hexagonal Mg2Mo3O8 (P63mc), O-site F (next to 1 Mg and 3 Mo), site fraction 1/16
functional: RPBE
remark: doubtful: it includes the strain energy of another functional's geometry
ΔE_sub: -0.05 eV

Ti5Al2C3 MAX phase, Ti-site Mg (site 1 of 3), site fraction 1/20
functional: LDA
ΔE_sub: 3.81 eV

trigonal LuScO3 (lutetium scandate) (P3m1), Sc-site Pb, site fraction 1/6
functional: LDA
ΔE_sub: 7.58 eV

tetragonal SrPd2Ge2 (I4/mmm), Ge-site As, site fraction 1/10
functional: r2SCAN
ΔE_sub: -0.36 eV

monoclinic Cu3Se2 (Cm), Cu-site Zn (7-fold site), site fraction 1/18
functional: PET-MAD-S 1.6 (machine-learned potential)
ΔE_sub: -0.71 eV

trigonal TiSnS2Te2 (P3m1), Sn-site Ga, site fraction 1/4
functional: PET-OMat-S (machine-learned potential)
remark: doubtful: it includes the strain energy of another functional's geometry
ΔE_sub: -0.45 eV

LiF (Fm-3m), Cl substituting for F, 1 in 27
functional: PBEsol
remark: doubtful: it includes the strain energy of another functional's geometry
ΔE_sub: 3.47 eV

rhombohedral Cu2InAlO4 (R-3m), Al-site Ge, site fraction 1/4
functional: PBE
remark: doubtful: it includes the strain energy of another functional's geometry
ΔE_sub: 4.42 eV

trigonal ordered In0.25Ga0.75S (P3m1), S-site P (site 2 of 4), site fraction 1/16
functional: rev-vdW-DF2
ΔE_sub: 1.74 eV

MoAsBr, Br-site Cl in a sheet, site fraction 1/12
functional: PBEsol
ΔE_sub: -0.59 eV

orthorhombic Sc2AlN3 (Immm), Sc-site Ti, site fraction 1/10
functional: PET-OMAD-S (machine-learned potential)
ΔE_sub: 0.29 eV

NiSi2 (Fm-3m), Co substituting for Ni, 1 in 8
functional: PBEsol
ΔE_sub: -0.73 eV